Computed values

Task: estimate the r2SCANh result for monoclinic Cu$_{2}$NiSiO$_{5}$ [C2/m].
Answer: max. atomic moment 1.71 μ_B, magnetization 0.00 T and magnetic energy difference ΔE = E$_{other}$ − E$_{FM}$ (lowest-energy other order) -2.3 meV per magnetic atom

Q: What does DFT-r2SCAN give for rhombohedral Pr$_{2}$Mn$_{2}$Co$_{15}$ [R$\bar{3}$m] (remark: 4f moments left out)?
A: The max. atomic moment is 3.51 μ_B, the magnetization is 1.46 T, the spin polarization ratio at the Fermi energy (absolute value) is 44 % and the magnetic energy difference ΔE = E$_{other}$ − E$_{FM}$ (lowest-energy other order) is 97 meV per magnetic atom.
Experiment gives it a saturation moment per atom of 1.52 μB (293 K).

Task: estimate the DFT-HSE06 result for orthorhombic Ca$_{3}$Tc$_{2}$O$_{7}$ [Cmc2$_{1}$].
Answer: max. atomic moment 1.64 μ_B, magnetization 0.00 T and magnetic energy difference ΔE = E$_{other}$ − E$_{FM}$ (lowest-energy other order) -155 meV per magnetic atom

Task: estimate the r2SCAN+U result for MgMnTi2O6 [R-3].
Answer: max. atomic moment 4.14 μ_B, magnetization 0.00 T and magnetic energy difference ΔE = E$_{other}$ − E$_{FM}$ (lowest-energy other order) -30 meV per magnetic atom

Task: estimate the r2SCAN+U result for orthorhombic BaCr$_{2}$O$_{4}$ [Pmmn].
Answer: max. atomic moment 2.42 μ_B, magnetization 0.00 T and magnetic energy difference ΔE = E$_{other}$ − E$_{FM}$ (lowest-energy other order) -21 meV per magnetic atom

Q: What does DFT-HSE06 give for orthorhombic NbVO$_{4}$ [Pbcn]?
A: The max. atomic moment is 1.50 μ_B, the magnetization is 0.18 T and the magnetic energy difference ΔE = E$_{other}$ − E$_{FM}$ (lowest-energy other order) is -8 meV per magnetic atom.

Task: estimate the r2SCAN+U result for monoclinic Cu$_{2}$MoO$_{5}$ [C2/m] (remark: the magnetic order is undecided).
Answer: max. atomic moment 0.70 μ_B, magnetization 0.11 T and magnetic energy difference ΔE = E$_{other}$ − E$_{FM}$ (lowest-energy other order) -6 meV per magnetic atom

Task: estimate the DFT-r2SCAN result for monoclinic Ti$_{8}$Nb [C2/m] (remark: the magnetic order is undecided).
Answer: max. atomic moment 0.72 μ_B, magnetization 0.08 T, spin polarization ratio at the Fermi energy (absolute value) 23 % and magnetic energy difference ΔE = E$_{other}$ − E$_{FM}$ (lowest-energy other order) -15 meV per magnetic atom

Q: What does DFT-r2SCAN give for tetragonal GdFeSi [P4/nmm]?
A: The max. atomic moment is 7.27 μ_B, the magnetization is 1.14 T, the spin polarization ratio at the Fermi energy (absolute value) is 0.00 % and the magnetic energy difference ΔE = E$_{other}$ − E$_{FM}$ (lowest-energy other order) is -19 meV per magnetic atom.
When it is measured, the saturation moment per atom is 2.37 μB (PbFCl type).

Q: What does DFT-r2SCAN give for tetragonal Zn$_{3}$MnS$_{4}$ [P$\bar{4}$m2]?
A: The max. atomic moment is 4.12 μ_B, the magnetization is 0.00 T and the magnetic energy difference ΔE = E$_{other}$ − E$_{FM}$ (lowest-energy other order) is -123 meV per magnetic atom.

Q: What does r2SCANh give for cubic Sr$_{2}$MnZrO$_{6}$ [Fm$\bar{3}$m]?
A: The max. atomic moment is 2.52 μ_B, the magnetization is 0.00 T and the magnetic energy difference ΔE = E$_{other}$ − E$_{FM}$ (lowest-energy other order) is -15 meV per magnetic atom.

Task: estimate the r2SCAN+rVV10 result for monoclinic tricobalt tetraselenide.
Answer: max. atomic moment 2.04 μ_B, magnetization 0.00 T, spin polarization ratio at the Fermi energy (absolute value) 0.00 % and magnetic energy difference ΔE = E$_{other}$ − E$_{FM}$ (lowest-energy other order) -63 meV per magnetic atom

Task: estimate the DFT-r2SCAN result for orthorhombic YMnGe$_{2}$ [Pbam] (remark: the magnetic order is undecided).
Answer: max. atomic moment 3.66 μ_B, magnetization 0.54 T, spin polarization ratio at the Fermi energy (absolute value) 14 % and magnetic energy difference ΔE = E$_{other}$ − E$_{FM}$ (lowest-energy other order) 1.2 meV per magnetic atom

Q: What does DFT-r2SCAN give for tetragonal Eu$_{2}$CoRu$_{3}$Ge$_{4}$ [P$\bar{4}$m2]?
A: The max. atomic moment is 6.73 μ_B, the magnetization is 0.88 T, the spin polarization ratio at the Fermi energy (absolute value) is 31 % and the magnetic energy difference ΔE = E$_{other}$ − E$_{FM}$ (lowest-energy other order) is 11 meV per magnetic atom.

Task: estimate the DFT-r2SCAN result for cubic Fe$_{9}$Co$_{7}$ [Pm$\bar{3}$m].
Answer: max. atomic moment 3.04 μ_B, magnetization 2.45 T, spin polarization ratio at the Fermi energy (absolute value) 27 % and magnetic energy difference ΔE = E$_{other}$ − E$_{FM}$ (lowest-energy other order) 115.5 meV per magnetic atom

Task: estimate the DFT-r2SCAN result for orthorhombic Fe$_{5}$Al$_{6}$ [Immm].
Answer: max. atomic moment 2.47 μ_B, magnetization 0.00 T, spin polarization ratio at the Fermi energy (absolute value) 0.00 % and magnetic energy difference ΔE = E$_{other}$ − E$_{FM}$ (lowest-energy other order) -17 meV per magnetic atom